First-principles data

We ran LAK ΔSCF on r2SCAN geometries on an O atom (bonded to 2 Hf at 2.01 to 2.02 Å and 1 Ti at 2.11 Å; 2.9 Å from the defect's centre; 2.1 Å into the monoclinic HfO2(001) from the electrode's outer plane) at interstitial B (0.6 Å outside the electrode's outer plane) in a stack of m-HfO2(001) between two Ti3AlC(001) contacts (remark: atoms' shifts narrowly missed their lab check; one small model of the interface; the stack's own moments are left out) and found that its O 1s binding energy shift with respect to the same atom without the defect is -0.26 eV.

When the reaction MoCp(CO)2(NO)* → Mo(CO)2(NO)* + (Cp)* on Mo(321) precovered with 10.8 NH per nm² (1.67 nm² cell) is calculated with rev-vdW-DF2 (remark: this method missed its lab check on clean surfaces' barriers; the barrier may be far too high, as the path may not begin at the reactant's lowest pose; only an estimate, as no saddle converged; it binds differently on the clean surface; the clean surface's value is doubtful), the transition-state energy relative to that on the clean surface, both referenced to the gas phase is 5.34 eV.

We ran rev-vdW-DF2 on the band of the antisymmetric W-F stretch of F bonded to W (mixed with the motion of the slab's own bonds; the higher in wavenumber of 2 such; 2 modes per cell) at the reacting site after the step O-SiMe3* + WF6 → O-WF5* + SiMe3F (earlier: SiMe3(NMe2) binds at O-H and loses NMe2 as HNMe2) on α-cristobalite SiO2(101) with 4.9 single silanols per nm² (1.6 nm² cell) (remark: the product may have lower forms) and found that its average length of the stretching bonds is 1.862 Å.

When Pb substituting for Mg in magnesium oxide (q = +2, n_def = 1 × 10²⁰ cm⁻³, no scattering by free carriers) is calculated with HSE06 (partly with r2SCAN force constants) + T-matrix and Boltzmann transport (remark: the same calculation in r2SCAN missed its lab check on dopants that give free carriers), the mean inverse phonon lifetime at 2 THz from the defect mass difference alone is 15 ns⁻¹, the mean inverse phonon lifetime at 3 THz from the defect mass difference alone is 690 ns⁻¹, the mean inverse phonon lifetime at 4 THz from the defect mass difference alone is 150 ns⁻¹, the mean inverse phonon lifetime at 6 THz from the defect mass difference alone is 44 ns⁻¹, the mean inverse phonon lifetime at 8 THz from the defect mass difference alone is 26 ns⁻¹ and the mean inverse phonon lifetime at 12 THz from the defect mass difference alone is 22 ns⁻¹.

When the recoil ejection of HfCl2 from the surface of rearranged form of bare monoclinic HfO2(001), then modified (added HCl: 5.7 per nm²) (HfCl2 incl. shared ligands, outward surface-normal kick, 5 Hf-O, 1 Cl-Hf surface bonds, Hf 2.20 Å below the top atom, 1.06 nm² cell, 0 K) is calculated with r²SCAN, the pre-recoil average Bader net charge of the oxygen atoms bonded to it is -1.32 e.

When the reaction Ni(acac)2* → Ni(CH3C(O)CC(CH3)O)(acac)* + H* on Al/Ni-terminated NiAl(110) precovered with 11.0 H per nm² (1.64 nm² cell, acac: acetylacetonate) is calculated with rev-vdW-DF2, the stretched C-H bond length in the TS geometry (bond breaking) is 1.62 Å, the ν_imag of the transition state (magnitude, slab frozen) is 849 cm⁻¹, the q_Bader(ads) at the TS is -1.47 e and the zero-point energy contribution to the forward activation barrier is -0.16 eV.

We ran PBEsol on wurtzite ZnO with Ca on 25% of the cation sites ((0001) film at -2% biaxial strain, one quasi-random Zn36Ca12O48 cell, single domain) (remark: the same calculation in r2SCAN+rVV10 missed its lab check) and found that its d33,f along the film normal is 7.45 pm/V.

We ran harmonic transition-state theory on rev-vdW-DF2 on AlClI2_ads → AlI2_ads + Cl_ads on aluminum-terminated Ni2Al3(10-11) (remark: this method missed its lab check on barriers) and found that its log10 of the rate constant of the forward reaction in s⁻¹ at 200 °C is 8.3, its log10 of the rate constant of the forward reaction in s⁻¹ at 300 °C is 9.0, its log10 of the rate constant of the forward reaction in s⁻¹ at 400 °C is 9.6, its log₁₀(k_−1/s⁻¹), reverse step, per site with θ = 1 for each reacting adsorbate, T = 300 °C is 9.7 and its log10 of the fraction of gas-phase collisions with the surface that lead to reaction at 300 °C is 0.0.

We ran HISS on the F–Se complex (F_i–Se_Si) in silicon (net magnetization 0 μB (q = +1), 1 μB (q = 0)) (remark: it has rearranged away from the named sites; such values missed their lab check) and found that its structural relaxation energy of the q = +1 state from the atomic positions of the q = 0 state is 0.02 eV, its HR factor, q = +1, starting at the q = 0 geometry is 0.84, its effective phonon energy at charge +1, +1/0 configuration coordinate is 21 meV, its structural relaxation energy of the q = 0 state from the atomic positions of the q = +1 state is 0.02 eV, its HR factor, q = 0, starting at the q = +1 geometry is 0.80 and its effective phonon energy at charge 0, +1/0 configuration coordinate is 20 meV.

When gaseous BiBr (name: bismuth monobromide) is calculated with binary-encounter-Bethe (BEB) theory on G0W0 levels//ωB97X-D3(BJ) (remark: not checked against measurements), the k_ion (Maxwellian electrons, kBT = 2 eV) is 8.1e-16 m³/s, the k_ion (Maxwellian electrons, kBT = 3 eV) is 5e-15 m³/s, the k_ion (Maxwellian electrons, kBT = 5 eV) is 2.4e-14 m³/s and the k_ion (Maxwellian electrons, kBT = 10 eV) is 9.7e-14 m³/s.

We ran PBEsol ΔSCF on HSE06 geometries on a Si atom (bonded to 3 Si at 2.35 to 2.41 Å; 2.2 Å from the defect's centre; 7.3 Å into the Si0.75Ge0.25 from the Si0.75Ge0.25/SiO2 interface at the channel's lower face) at a Si vacancy (charge -1; spin moment 1 μB; 7.3 Å into the Si0.75Ge0.25 from the Si0.75Ge0.25/SiO2 interface at the channel's upper face) in a stack of HfO2/SiO2 on Si0.75Ge0.25(001) strained to Si (remark: atoms' shifts narrowly missed their lab check; one small model of the interface; the alloy is an ordered stand-in; the mean of any spin-split line; includes a move of the unpaired electrons, which photoemission may not show; the frozen core made Si's shifts 12% too large in test molecules) and found that its Si 2p XPS chemical shift relative to the average binding energy inside defect-free Si0.75Ge0.25 is -0.72 eV.

When the reaction 9/4 Pt(s) + O3(g) → 3/4 Pt3O4(s) is calculated with rev-vdW-DF2 (remark: not checked against measurements), the electronic energy of reaction is -4.14 eV, the Gibbs reaction energy at 200 °C, all gases at 1 bar each is -3.08 eV, the Gibbs reaction energy at 300 °C, all gases at 1 bar each is -2.87 eV and the Gibbs reaction energy at 400 °C, all gases at 1 bar each is -2.67 eV.

When the splitting of surface-bound SiHCl3 into adsorbed SiCl3 and one hydrogen adatom on the silicon-terminated (110) face of Mo3Si precovered with 5.9 iodine atoms per square nanometer (cell cross-section 1.35 nm^2) is calculated with rev-vdW-DF2 (remark: the barrier may be too high, as the path starts above the reactants' lowest state; the layer rearranges into a higher form than its reference, and a lower one may exist), the stretched Si-H bond length in the TS geometry (bond breaking) is 1.63 Å, the ν_imag of the transition state (magnitude, slab frozen) is 131 cm⁻¹, the q_Bader(ads) at the TS is -0.22 e and the zero-point energy contribution to the forward activation barrier is -0.06 eV.

When an O atom (in ClMoO2; bonded to Mo, and to Ni of the surface) of reacted MoO2Cl2 (split into ClMoO2 (on Ni) and Cl (on Ni)) on bare Ni(111) (coverage 1.20 per nm²) is calculated with RPBE ΔSCF on r2SCAN+rVV10 geometries (remark: its lab check passed, but had no case like this; other products may be lower), the O 1s core-level binding energy relative to EF (calibrated against one experimental peak) is 530.07 eV.

When Ir substituting for Al in aluminum nitride (charge -1, spin 3/2, about C3v symmetry, nucleus: N with 3 Al at 1.84 Å and 1 Ir at 2.10 Å, 2.1 Å from the atom with the most spin) is calculated with r2SCAN on HSE06 geometries (remark: in a test radical the isotropic part was over 25% off the all-electron value), the isotropic part of the nitrogen-14 hyperfine tensor is 4.46 MHz and the ¹⁴N dipolar HFCC A_dip (A∥ = A_iso + 2A_dip) is 0.78 MHz.

We ran r²SCAN on a Zn atom (with a share of the trapped electrons; neighbours O at 1.95, 1.99 and 1.99 Å; nearest metal Zn at 2.38 Å; 2.07 Å from the defect) at an O vacancy (charge 0; the missing O was bonded to 5 Zn; nearest metals Zn at 1.9 Å, Zn at 2.0 Å, Zn at 2.1 Å, Zn at 2.4 Å and Zn at 2.6 Å) in a-Ga-Zn-O (cation ratio Ga:Zn = 1:5) (remark: not checked against measurements; a learned potential made the glass; with the core hole its sign may differ) and found that its initial-state ΔBE(Zn 1s) vs. the Zn mean in the defect-free film is 0.74 eV and its initial-state ΔBE(Zn 1s) vs. the same atom without the defect is 0.34 eV.

When an In atom (bonded to 5 O and 1 H; to 6 O without the defect; 2.40 Å from the defect) at an O vacancy holding one H (charge +1; as H on metal; the missing O was bonded to 2 In and 1 Ga; nearest metals Ga at 1.7 Å, In at 2.4 Å, In at 2.6 Å, In at 3.3 Å and In at 3.6 Å) in In-Ga-Zn oxide (amorphous, 4:1:1 metal atomic ratio) is calculated with r²SCAN (remark: such values missed their lab check, which had only other elements; a learned potential made the glass), the quadrupole coupling constant C_Q of ¹¹⁵In is 306 MHz and the electric-field-gradient (EFG) asymmetry η is 0.10.

When interstitial Rh in wurtzite GaN (space group P63mc) (charge 0, spin 1/2, about C1 symmetry, nucleus: N with 3 Ga at 1.85 to 2.10 Å and 1 Rh at 1.92 Å, 1.92 Å from the atom with the most spin) is calculated with DD-PBE0 on HSE06 geometries, the isotropic part of the nitrogen-14 hyperfine tensor is 9.05 MHz, the ¹⁴N dipolar HFCC A_dip (A∥ = A_iso + 2A_dip) is 12.9 MHz and the Voronoi spin population of the atom is 0.251 electrons.

When the band of the Ru-C stretch of CH bonded to two C and Ru (mixed with the skeletal bend at CH bonded to two C and Ru; one mode per cell) at the reacting site after the step C5H5* → C5H4* + H* (earlier: Cp is adsorbed alone) on bare (0001)-oriented Ru (supercell cross-section 1.0 nm²) is calculated with r2SCAN+rVV10 (remark: such values missed their lab check in r2SCAN+rVV10; the product may have lower forms), the harmonic frequency is 382 cm⁻¹ and the harmonic frequency with H replaced by D is 367 cm⁻¹.

We ran r²SCAN on vacancy-assisted Sb migration in iridium (space group Fm-3m) (substituting for Ir, as a complex with a vacant Ir site) and found that its q_Bader(Sb) at the transition state is 0.98 e, its Sb magnetic moment at the saddle point is 0 Bohr magnetons, its defect relaxation volume in the saddle-point configuration is 3.1 Å3 and its shortest Sb-Ir interatomic distance at the saddle point is 2.66 Å.

When layered hexagonal GaN alloyed with Li and Si (2.08% and 4.17% of the cation sublattice, respectively), flat layers imposed (stress-free, Ga45Si2LiN48 SQS supercell, one configuration) is calculated with r2SCAN+rVV10, the mean net Bader charge of Ga is 1.71 e, the mean net Bader charge of Si is 3.12 e, the mean net Bader charge of Li is 0.88 e and the mean net Bader charge of N is -1.75 e.

When the ligand transfer F* + Sn(acac)2 → acac* + SnF(acac), which hands acac to a top Y atom (originally bonded to 8 F) on YF3(010) slab (1.66 nm^2 surface supercell) is calculated with ωB97M-V//r2SCAN+rVV10 (remark: not checked against measurements), the E_ads before reaction (negative = bound) is -1.23 eV, the ΔEr from isolated reactants to desorbed products is -0.16 eV, the energy change from the separated reactants to the products as adsorbed, desorption not included is -1.49 eV, the desorption energy of the product molecule is 1.33 eV and the reaction energy with the surface in its lowest-energy configuration found, separated reactants to separated products is -0.33 eV.

We ran PBEsol on HSE06 geometries on the Si–Cl complex (Si_Zr–Cl_O) in monoclinic zirconia (charge 0, spin 1/2, on the O site with 3 Zr at a mean 2.09 Å, about C1 symmetry, nucleus: Zr with 7 O at 2.05 to 2.32 Å, 5.65 Å from the atom with the most spin) (remark: not checked against measurements; this charge is never the stable one) and found that its ⁹¹Zr quadrupole coupling constant CQ is -25.3 MHz.

When an O atom (bonded to 2 In and 2 Zn; 2.75 Å from the defect) at an O vacancy holding one H (charge -1; as H on metal; the missing O was bonded to 1 In and 3 Zn; nearest metals Zn at 1.9 Å, Zn at 2.0 Å, Zn at 2.1 Å, In at 2.6 Å and Zn at 3.1 Å) in a-In-Zn-O (cation ratio In:Zn = 1:5) is calculated with r²SCAN (remark: such values missed their lab check; a learned potential made the glass; metals trap two of the electrons, and in HSE06 such forms are almost never as stable as charge +1), the nuclear quadrupole coupling constant C_Q of ¹⁷O is 1.89 MHz and the electric-field-gradient (EFG) asymmetry η is 0.78.

We ran PBE0-D3(BJ)/SMD//B3LYP-D4 on the aqueous cleavage of the Ti-O bond of TiF3-OSi(OH)3 (a cluster model of a silicate of Ti) by HF2⁻ (3 further explicit waters, etchant at 1 mol/L, a path on which the metal first binds the new group) (remark: this method missed its lab check; the metal has fewer neighbors than in many solids, so may react far more easily than its film; the metal may hold too few waters; ωB97M-V's barriers on metals are below measured ones; forms with a further bridge, which can be much lower, were left out) and found that its Gibbs free energy barrier at 25 °C (largest rise from the reactants or any preceding minimum) is 32.4 kJ/mol and its decadic logarithm of the Eyring–Polanyi rate per bond in s⁻¹ at 25 °C with etchant at 1 mol dm⁻³ is 7.1.

We ran r2SCAN on r2SCAN+rVV10 geometries on a Zr atom (in Cl3Zr; bonded to 3 Cl, and to 3 Ge of the surface) of the adsorbed product of the step ZrCl4 → ZrCl3* + Cl* on Ge(100)-p(2×2) (clean, buckled dimers) (at a coverage of 0.78/nm²) (remark: the product may have lower forms) and found that its atoms-in-molecules (AIM) charge on Zr in the ground state is 2.00 e.

When an additional H atom in a-Ru37Ta37N26 (one amorphous cell, bottleneck saddle of the minimum-barrier percolation path, Ru 1.68 Å, Ru 1.69 Å, Ta 1.89 Å nearby, zero-point energy excluded) is calculated with r²SCAN (remark: not checked against measurements; for H in metallic glasses such barriers are mostly above the measured ones; a learned potential made the glass), the activation energy Qp for permeation from gaseous H2 on a per-atom basis is 0.53 eV and the Ea for diffusion is 0.86 eV.

We ran HSE06 on (Na, B)-codoped w-ZnO with Na on 16.7% and B on 16.7% of cation sites (fully relaxed, single Zn32Na8B8O48 SQS, single domain) (remark: not checked against measurements) and found that its piezoelectric coefficient e33 is 1.15 C/m2, its piezoelectric coefficient e31 is -0.17 C/m2, its piezoelectric coefficient e15 is -0.27 C/m2 and its e31,eff of a substrate-clamped thin film is -0.63 C/m2.

When a lattice Si atom given an initial recoil energy in disilicon dinitride oxide (sinoite-type, a > b > c, 3 N + 1 O coordinated site, 200 atoms, T = 0 K, PKA direction [0.15 0.22 -1], 48° off the closest bond, passing 0.8 Å from the N atom 3.1 Å ahead) is calculated with r2SCAN molecular dynamics, the peak displacement of the struck atom (11.9 eV recoil) is 1.26 Å, the peak displacement of the struck atom (14.3 eV recoil) is 1.36 Å, the peak displacement of the struck atom (17.2 eV recoil) is 1.48 Å, the peak displacement of the struck atom (20.6 eV recoil) is 1.60 Å, the peak displacement of the struck atom (24.8 eV recoil) is 1.71 Å and the peak displacement of the struck atom (29.7 eV recoil) is 1.82 Å.

We ran HSE06 on r2SCAN geometries on the F-43m phase of ZnTe with Sb-for-Te substitution at 6.25% of the Te positions (doping level 1.1×10²¹ cm⁻³) (ordered neutral dopants, r2SCAN+rVV10 lattice parameters of the pristine host, spin-orbit coupling neglected) (remark: not checked against measurements) and found that its shift of the lowest VBM sublevel (doped − undoped) is -0.592 eV, its spectral weight carried by the lowest component of the split valence band maximum is 12 %, its change in energy with doping of the next-to-lowest level arising from valence band edge splitting is 0.253 eV and its second-lowest-sublevel spectral weight of the split valence band edge Ev is 87 %.

When adsorbed Si3H8 on the silicon-terminated (10-12) surface of NbSi2 already bearing 7.8 CH3 per square nanometer (cell cross-section 1.53 nm^2) is calculated with rev-vdW-DF2 (remark: this method missed its lab check on clean surfaces; the surface itself rearranges; it may split as it lands; may include a further rebuilding of the surface), the surface binding energy of the adsorbate, Eb (negative if bound) is -0.41 eV.

When Rh substituting for Cd in hawleyite (cadmium sulfide) is calculated with HSE06 (remark: less sure for a partly filled d or f shell), the (+/0) thermodynamic transition level above the valence band edge is 0.46 eV and the (+/0) thermodynamic transition level below the conduction band edge is 1.65 eV.